Computed values

At the r²SCAN (VASP) level, substitutional Mn solute on the Ga site at a coherent (111) twin boundary in GaP (F-43m, No. 216) (ortho-twin, in the -1 charge state) (remark: not checked against measurements; uncertain by about 0.005 eV from the potential step across the fault) shows a segregation energy (on the site nearest the fault plane, negative if bound, from the side of the polar fault on which the guest's energy is lower) of -0.019 eV.
According to PBEsol on HSE06 geometries, Sr_{Al} in AlN (charge 0, spin 1/2, about Cs symmetry, nucleus: N with 4 Al at 1.85 to 1.90 Å, 2.73 Å from the atom with the most spin, mean of 2 alike) has an isotropic ¹⁴N hyperfine coupling a of 2.17 MHz, an axial ¹⁴N hyperfine coupling b (A∥ = a + 2b) of 3.22 MHz, a quadrupole coupling eQVzz/h of ¹⁴N of -0.14 MHz and a net spin on the atom (in its Voronoi cell) of 0.059 electrons.
According to r²SCAN+rVV10, the etch step (*O)3Si(OH) + HF(g) → (*O)3SiF + H2O(g) (HF replacing OH) on amorphous SiO2 with 4.1 OH per nm² (at a site where one Si atom starts bonded to O at 1.60, O at 1.63, O at 1.64, O at 1.64 Å, 1.45 nm² cell) (remark: not checked against measurements; one patch of a glass that a learned potential made; one site of one small amorphous model; the surface is metastable, as it has a lower form) has an adsorption energy before reaction (negative if bound) of -0.66 eV.
According to LC-ωPBE-D3(BJ)/SMD//B3LYP-D4, the aqueous cleavage of the Ga-O bond of Ga(OH)2(H2O)-OZn(OH)(H2O)2 (a cluster model of an oxide of In, Ga, Zn or Sn, such as IGZO or ITO) by water (pure-water hydrolysis, 3 explicit water molecules added) (remark: this method missed its lab check; includes the metal's uptake of water; the metal may hold too few waters; forms with a further bridge, which can be much lower, were left out) has a Gibbs energy of the transition state relative to the separated reactants (Ga-O breaks, 25 °C) of 36.9 kJ/mol.
At the PBEsol on HSE06 geometries level, interstitial H (charge +1; 9.0 Å into the Si from the interface; nearest its centre are H at 0.0 Å, Si at 1.6 Å and Si at 1.6 Å) in a stack of SiO2/Si(111) (remark: atoms' shifts narrowly missed their lab check; one small model of the interface) shows an initial-state Si 2p binding-energy shift caused by the defect (mean over 2 atoms 4.0 Å from the defect's centre) of 0.30 eV and an initial-state Si 2p binding-energy shift caused by the defect (mean over 2 atoms 4.1 Å from the defect's centre) of 0.30 eV.
At the HSE06 on r²SCAN geometries level, a Zn atom (bonded to 4 O; 3.45 Å from the defect) at interstitial H (charge +1; as a hydroxyl; nearest metals Zn at 2.5 Å, Zn at 2.5 Å, Zn at 2.6 Å, In at 2.7 Å and In at 3.2 Å) in amorphous InGaZnO_x (In/Ga/Zn molar ratio 2/1/3) (remark: such values missed their lab check; a learned potential made the glass; includes a lasting rearrangement of the glass) shows a quadrupole coupling C_Q of ⁶⁷Zn of 51.9 MHz.
At the HISS level, an O vacancy in the interfacial region between Al2O3 and the In-terminated InAs(001) substrate (3.2 Å into the amorphous Al2O3 from interface 2, the lower cation-terminated (001) face of InAs against Al2O3, at a site bonded to 3 Al) (remark: one site in one model; includes a wider rearrangement of the stack; a nearby site is lower; a lower state of another sort isn't counted; a lower structure may be missing; the same calculation in HSE06 missed its lab check) shows an effective correlation energy U (charge +1) of -2.76 eV.
At the DFT (r2SCAN) level, the V_Ti–F complex in TiB2 (P6/mmm, No. 191) (nearest neighbors of F: 1 B) shows a shortest F-B distance of 1.56 Å and a distance of F from the nearest ideal Ti site (a vacated one) of 1.17 Å.
According to transition-state theory on RPBE with PBEsol's prefactor, a single Zr adatom at an A step (with a square microfacet) of Pd(111) (remark: the same calculation in r2SCAN+rVV10 missed its lab check on barriers; the adatom is metastable, as it's lower once it enters or rearranges the surface; the slab's magnetism may be an artefact; the prefactor is assumed, and may be tenfold off) has a rate per path of descending the step by exchange (25 °C) of 1.4e+09 s⁻¹, a rate per path of descending the step by exchange (100 °C) of 6.5e+09 s⁻¹, a rate per path of descending the step by exchange (250 °C) of 3.8e+10 s⁻¹ and a rate per path of descending the step by exchange (400 °C) of 1e+11 s⁻¹.
According to DFT (r2SCAN), the V_{In}–Ga_{In} pair in c-In2O3 (on In bonded to 6 O at 2.18 Å on average and In bonded to 6 O at 2.19 Å on average, magnetization 1 μB per cell at charge -2 and 0 μB per cell at charge -3, not the lowest-energy form at charge -2) (remark: one charge is never the lowest (negative U)) has a mass-weighted displacement ΔQ between the charge states (-2/-3) of 2.14 amu^½ Å and a largest displacement of an atom between the charge states (-2/-3) of 0.14 Å.
At the r²SCAN+rVV10 level, a substrate-free ZrO2 film with a thickness of 6 cation layers, cut parallel to the (001) plane of the polar Pca21 crystal (bulk P ∥ c, 1×2 cell, 2 × [OH⁻(ads) on the +P face, H⁺(ads) on the −P face] + 2 Y_Zr + 1 V_O per 53 Å² cell, central layers doped) (remark: not checked against measurements; the doped film is only metastable; includes a rearrangement of a face) shows a solution energy (taking up bixbyite Y2O3 and giving off monoclinic ZrO2) of -0.048 eV per Y.
At the hybrid DFT (HSE06) level, an O vacancy with 2 N in place of 2 O beside it near the interface of monoclinic HfO2(001) on amorphous SiO2 (0.7 Å from interface 1 in m-HfO2) (remark: one site in one model) shows a net spin moment (charge state -1) of 1 μB and a largest Hirshfeld spin of one atom, on Hf (charge state -1) of 0.36 μB.
According to rev-vdW-DF2, the F-precovered (9.6 atoms/nm²) Si termination of tetragonal WSi2(112) with one O adatom added (cell cross-section 1.24 nm^2) (remark: the surface itself rearranges; may include a further rebuilding of the surface) has a net Bader charge on the adsorbate of -1.61 e, a work function change on adsorption of 0.07 eV and a highest harmonic wavenumber of the adsorbate of 666 cm-1.
According to PBE0-D3(BJ)//ωB97X-D3(BJ), the ligand redistribution SiF(CH3)3(g) + Al(CH3)3(g) → Si(CH3)4(g) + Al(CH3)2F(g) (remark: not checked against measurements) has an activation enthalpy at 298 K (from separated reactants, singlet path) of 64.1 kJ/mol.
According to transition-state theory on ωB97M-V//r²SCAN+rVV10, the reaction O-Ta(NMe2)4* + H2O → O-Ta(NMe2)3(OH)* + HNMe2 (co-reactant's ligand exchange; following O-H* + Ta(NMe2)5 → O-Ta(NMe2)4* + HNMe2; the grafted Ta is bonded to one O of the surface) on hydroxylated hexagonal La2O3(0001) surface with 10.0 OH/nm² (periodic surface cell, 1.20 nm²) (remark: r2SCAN+rVV10 missed its lab check on barriers; a higher saddle may lie on the way; the barrier may be largely the molecule's release from another site) has a log10 of the rate of crossing the barrier in s⁻¹ (from the gas at 1 Torr, per free site, 100 °C) of 1.8, a log10 of the rate of crossing the barrier in s⁻¹ (from the gas at 1 Torr, per free site, 200 °C) of 1.9, a log10 of the rate of crossing the barrier in s⁻¹ (from the gas at 1 Torr, per free site, 300 °C) of 2.0, a log10 of the rate of crossing the barrier in s⁻¹ (from the gas at 1 Torr, per free site, 400 °C) of 2.0, a log10 of the rate constant of crossing the barrier in s⁻¹ (from the adsorbed state, 100 °C) of 2.4 and a log10 of the rate constant of crossing the barrier in s⁻¹ (from the adsorbed state, 200 °C) of 4.7.
According to DFT (r2SCAN), the H_{i}–H_{i} pair in sphalerite (ZnS) (D2d configuration, defect charge 0) has a bond length H-H (at the defect, 64-site cell, one k-point) of 0.742 Å and a net spin moment of 0 μB.
At the hybrid DFT (HSE06) level, V_O with added H near the a-HfO2/a-In2O3 interface (at a depth of 5.4 Å in amorphous HfO2 from interface 1) (remark: one site in one model; the defect moves or rebonds away from this site; a lower structure may be missing; the passivant doesn't stay bonded at the defect; includes a wider rearrangement of the stack; not checked against measurements) shows a binding energy (positive if bound) relative to interstitial H 5.4 Å into the amorphous HfO2 (Fermi level at the VBM of amorphous In2O3) of 0.12 eV, a binding energy (positive if bound) relative to interstitial H 5.4 Å into the amorphous HfO2 (Fermi level at mid-gap of amorphous In2O3) of 0.12 eV and a binding energy (positive if bound) relative to interstitial H 5.4 Å into the amorphous HfO2 (Fermi level at the CBM of amorphous In2O3) of 0.12 eV.
According to rev-vdW-DF2//r²SCAN+rVV10, the reaction F(g) → F(surface) on initially bare ZrN(100), after adsorbing 7.2 F per nm² (0.84 nm² cell) (remark: not checked against measurements) has a mean reaction energy (from zero up to this coverage) of -5.83 eV.
At the rev-vdW-DF2 level, N adatom on Rh(111) precovered with 3.0 CH2CHCH2 per nm² (cell cross-section 1.01 nm^2) (remark: this method missed its lab check on clean surfaces) shows a formation energy (against NH3(g) and H2(g)) of 0.39 eV and a change in adsorption energy from the clean surface (positive if weaker) of 0.04 eV.
At the ωB97M-V/SMD//B3LYP-D4 level, neutral Si–O bond hydrolysis in Si(OSiH3)(OH)2–OSiH3 (SiO2 cluster model) in water (in neat water with 2 additional explicit waters, associative route) (remark: this method missed its lab check) shows an electronic energy of the product complex relative to the separated reactants of -29.6 kJ/mol.
At the r²SCAN+rVV10 level, the band of the O-H stretch of weakly hydrogen-bonded OH bonded to two Hf (one mode per cell) at the reacting site before the step O-H* + (O)2HfCl2* → (O)3HfCl* + HCl (earlier: HfCl4 binds at O-H and loses Cl as HCl, then the grafted group loses Cl as HCl to another O-H; one surface proton had also moved) on hydroxylated monoclinic HfO2(001), with 7.6 bridging OH per nm² (1.1 nm² cell) (remark: such values missed their lab check in r2SCAN+rVV10; rough for a hydrogen-bonded group) shows an anharmonic wavenumber (Morse estimate) of 3596 cm-1.
At the r²SCAN+rVV10 level, a Ge atom (bonded to 4 Co of the surface) of reacted GeCl4 (split into Ge (on Co) and 4 × Cl (on Co)) on uncovered (0001) face of cobalt (θ = 1.19 nm⁻²) (remark: other products may be lower) shows a shortest bond length Ge-Co (to the surface) of 2.30 Å, a longest bond length Ge-Co (to the surface) of 2.84 Å and a height above the adsorbate-free surface's top heavy atom of 1.9 Å.
At the r²SCAN+rVV10 level, a surface N atom (bonded to 2 Si, and to O of the adsorbate; 3.4 Å below the adsorbate-free surface's top heavy atom) beside reacted O2 (split into O (on N) and O (on Si)) on amorphous Si2N2O with 1.7 NH2, 3.4 OH and 3.4 NH per nm² (coverage 0.85 per nm²) (remark: one small patch, and a learned potential made the glass; the surface is metastable, as it has a lower form; other products may be lower) shows a shortest bond length N-Si of 1.80 Å, a longest bond length N-Si of 1.81 Å and a bond length N-O (to the adsorbate) of 1.32 Å.
According to DFT (r2SCAN), a freestanding 0.43-nm-diameter nanowire oriented along the [110] direction of HfN (Fm-3m, No. 225) (4 atoms/cell, cell formula Hf2N2, 300 K, I ∥ wire axis) (remark: not checked against measurements; magnetic here, unlike the bulk, perhaps spuriously; gapped, so only thermal carriers conduct and the value is very unsure) has a ballistic conductance of 0.000 G₀, a ballistic conductance per cross-sectional area of 0.000 ×10¹⁵ S/m², a ratio to the bulk's ballistic conductance per area of 0.000 and a ratio to the bulk's conductivity (at the same constant relaxation time) of 0.000.
At the DFT (r2SCAN) level, an O atom (bonded to 1 In and 2 Ga; 1.44 Å from the defect) at an O vacancy holding one H (charge -1; as H on metal; the missing O was bonded to 3 Ga; nearest metals Ga at 1.7 Å, Ga at 1.8 Å, Ga at 2.2 Å, In at 3.2 Å and Ga at 3.4 Å) in amorphous ternary oxide containing indium and gallium in a mole ratio of 1 to 5 (remark: not checked against measurements; a learned potential made the glass; metals trap two of the electrons, and in HSE06 such forms are almost never as stable as charge +1; without the cell's charged background, about 0.2 eV higher per unit of positive charge; with the core hole its sign may differ) shows an initial-state O 1s binding-energy shift (relative to its element's mean in the defect-free film) of -0.89 eV and an initial-state O 1s binding-energy shift (relative to the same atom without the defect) of -0.47 eV.
According to r²SCAN molecular dynamics, a recoiling O atom in InGaZnO4 (layered, Ga/Zn-ordered structure, axes b < a < c, bonded to 2 Ga and 2 Zn, 182-atom cell at 0 K, kicked about 3° off the line of one of its bonds, towards that neighbour, 3° from pointing at a bonded neighbour, 82° from the c axis, on a line that passes 0.1 Å from the Ga atom 1.9 Å ahead, one trajectory after a recoil of 35.7 eV) has a final distance of the struck atom from its site of 4.7 Å.
At the rev-vdW-DF2 on r²SCAN+rVV10 geometries level, the reaction Si-F + H2S → Si-SH + HF of one molecule with one Si-F bond in FSG (SiOF) with 7 at.% F (modeled as Si36F8O68) (avg. over 3 typical bond sites) (remark: barely checked against measurements; the glass is a bond-switching model; probably about 0.2 eV too low, to judge by coupled cluster on molecules) shows a transition-state energy (relative to the free gas and the empty glass) of 1.64 eV and an activation barrier (from the molecule's lowest state beside the bond) of 1.65 eV.
At the DFT (r2SCAN) level, a Zn atom (bonded to 4 O; 3.08 Å from the defect) at an O vacancy with one H 2.5 Å away (charge -1; as H on metal; the missing O was bonded to 1 In and 3 Zn; the metals nearest to the vacant site are Zn at 1.5 Å, Zn at 1.7 Å, In at 2.1 Å, Zn at 2.1 Å and Zn at 3.1 Å) in amorphous In-Zn oxide (In:Zn = 1:3) (remark: not checked against measurements; a learned potential made the glass; it may ionize in a larger cell; metals trap two of the electrons, and in HSE06 such forms are almost never as stable as charge +1; without the cell's charged background, about 0.2 eV higher per unit of positive charge; with the core hole its sign may differ) shows an initial-state Zn 1s binding-energy shift (relative to its element's mean in the defect-free film) of -0.32 eV and an initial-state Zn 1s binding-energy shift (relative to the same atom without the defect) of 0.34 eV.
According to r²SCAN+rVV10, a wurtzite-phase Al0.67Sc0.33N(0001) layer between two tungsten (110) contacts held at the same potential (8 cation planes thick, ordered alloy with zigzag chains of the rarer cation, bcc W strained to fit the film, abrupt single-domain model, with 1 N added for each outermost cation at its top interface, polarized toward the top interface, planes counted from the interface that the polarization points away from) (remark: not checked against measurements) has a density of states at the Fermi level in cation plane 1 of 0.046 per eV per cation, a density of states at the Fermi level in cation plane 2 of 0.0044 per eV per cation, a density of states at the Fermi level in cation plane 3 of 0.00052 per eV per cation, a density of states at the Fermi level in cation plane 4 of 6.9e-05 per eV per cation, a density of states at the Fermi level in cation plane 5 of 5.3e-05 per eV per cation and a density of states at the Fermi level in cation plane 6 of 0.00036 per eV per cation.
At the r²SCAN on HSE06 geometries level, Nb_{Si} in 4H-SiC (P6_3mc, No. 186) (4H, charge -1, S=1, k-site Si, nearly C_3v-symmetric) shows a net spin on all the C atoms of 0.38 electrons, a net spin on all the Nb atoms of 1.24 electrons and a net spin on all the Si atoms of 0.38 electrons.
At the rev-vdW-DF2//r²SCAN+rVV10 level, the reaction O(surface) + 2 HCl(g) → 2 Cl(surface) + H2O(g) on bare m-ZrO2(001) in a rearranged geometry after 1:2 exchange of oxygen for chlorine at 5.6 O sites/nm² (1.07 nm^2 surface supercell) (remark: not checked against measurements; a rebuilt layer, which a real surface needn't reach) shows a mean reaction energy (from zero up to this coverage) of -1.23 eV and a mean reaction energy (from 2.8 per nm² up to this coverage) of -0.75 eV.
According to r²SCAN+rVV10, a freestanding (110)-oriented film of rocksalt GaN (Fm-3m, 9 cation layers thick) (uncovered surfaces) (remark: not checked against measurements; it may have no barrier to the lower form; only metastable) has a mean bond length in cation layer 1 (counted from the surface, mean of both faces) of 2.057 Å, a mean bond length in cation layer 2 (counted from the surface, mean of both faces) of 2.070 Å, a mean bond length in cation layer 3 (counted from the surface, mean of both faces) of 2.114 Å, a mean bond length in cation layer 4 (counted from the surface, mean of both faces) of 2.102 Å and a mean bond length in cation layer 5 (counted from the surface, mean of both faces) of 2.112 Å.